First-principles data

Task: estimate the r2SCAN result for an O atom (bonded to 3 In at 2.07 to 2.11 Å) in underdense amorphous InGaZnO4 of density 4.75 g/cm³ (defect-free quenched configuration #2) (remark: such values missed their lab check; a learned potential made the glass).
Answer: ¹⁷O quadrupole coupling C_Q (eQV_zz/h) 4.87 MHz and quadrupolar asymmetry 0.36